Calculations on AlNbO4 (Pbcn) with the Bethe-Salpeter equation (on r2SCAN's bands) yield a BSE binding energy of the lowest singlet exciton of 0.570 eV, an energy separation from S_1 to the first bright excitonic state of 12 meV, a splitting between the lowest singlet and the first non-dark singlet of 12 meV, a total oscillator strength f_tot of the first bright exciton of 2.03 per nm³, an oscillator strength f of the lowest-energy bright exciton, maximized over light polarization of 6.1 per nm³ and an E(S_1) − E(T_1) of 106.5 meV.
With the Bethe-Salpeter equation (on r2SCAN's bands), we obtain for vacancy-ordered double perovskite Rb2TeCl6 (Fm-3m) (gap: HSE06) a BSE binding energy of the lowest singlet exciton of 0.769 eV, an energy separation from S_1 to the first bright excitonic state of 0.000 meV, a splitting between the lowest singlet and the first non-dark singlet of 0.000 meV, a total oscillator strength f_tot of the first bright exciton of 1.56 per nm³, an oscillator strength f of the lowest-energy bright exciton, maximized over light polarization of 1.6 per nm³ and an E(S_1) − E(T_1) of 1046.3 meV.